Simulation summary

| Crystal | Space group | System | Functional | Result |
|---|---|---|---|---|
| NbAs | No. 109 | -2.25% strain applied along the [110] axis | rVV10 | E(ε) − E(0) 9.283 meV per atom; applied uniaxial stress (σ > 0 for tension) -7.074 GPa |
| LaFe2Zn2C | No. 123 | in the LaRu2Zn2C lattice | GGA-PBEsol | S-wave velocity of the polycrystalline material 2.522 km/s; Debye temperature from elastic wave velocities 335.5 K |